crystal	system	functional	remark	result
initially adsorbate-free W(110) slab with H added at an areal density of 21.2 nm⁻²	recoil ejection of WH from the surface, outward normal recoil on the WH moiety as a whole, bridging ligands shared with neighbours included, surface coordination 10 W-W/3 W-H/1 H-W, W 1.21 Å down from the highest atom, 0.85 nm² surface cell, 0 K, 10.95 eV, one trajectory, ejecta defined as the kicked atoms with ligands still bound, less any that have separated	r2SCAN molecular dynamics	-	total on-site magnetic moment of the departing fragment's atoms at 200.99 fs 1.92 μB; total on-site magnetic moment of the departing fragment's atoms at 295.12 fs 1.73 μB
initially bare monoclinic HfO2(-111), then modified (O replaced by 2 Br: 5.3 per nm²)	recoil ejection of HfBr2 from the surface, kick along the outward normal to the group HfBr2 as a whole, which has 3 Hf-Br and 1 Hf-O bonds to the surface and whose Hf lies 2.07 Å below the highest atom, 1.31 nm² cell at 0 K, one trajectory after a recoil of 12.2 eV, the departing fragment being the kicked atoms with any ligands that hung on them, less any that have broken away	r2SCAN molecular dynamics	may be off, as the trajectory didn't conserve energy well	total on-site magnetic moment of the departing fragment's atoms at 20.04 fs 0.00 μB; total on-site magnetic moment of the departing fragment's atoms at 44.04 fs 0.00 μB; total on-site magnetic moment of the departing fragment's atoms at 71.81 fs 0.00 μB; total on-site magnetic moment of the departing fragment's atoms at 101.64 fs 0.00 μB; total on-site magnetic moment of the departing fragment's atoms at 139.95 fs 0.00 μB; total on-site magnetic moment of the departing fragment's atoms at 179.47 fs 0.00 μB
fluorinated α-Al2O3(1-102), with 8.2 terminal F and 8.2 bridging F per nm²	recoil ejection of AlF from the surface, kick along the outward normal to the group AlF as a whole with ligands that it shared with its neighbours, which has 5 Al-O and 2 F-Al bonds to the surface and whose Al lies 3.19 Å below the highest atom, 1.22 nm² cell at 0 K, one trajectory after a recoil of 21.16 eV, the departing fragment being the kicked atoms with any ligands that hung on them, less any that have broken away	r2SCAN molecular dynamics	-	total on-site magnetic moment of the departing fragment's atoms at 59.94 fs 0.00 μB; total on-site magnetic moment of the departing fragment's atoms at 72.04 fs 0.00 μB; total on-site magnetic moment of the departing fragment's atoms at 87.09 fs 0.00 μB; total on-site magnetic moment of the departing fragment's atoms at 105.87 fs 0.00 μB; total on-site magnetic moment of the departing fragment's atoms at 122.83 fs 0.00 μB; total on-site magnetic moment of the departing fragment's atoms at 140.15 fs 0.00 μB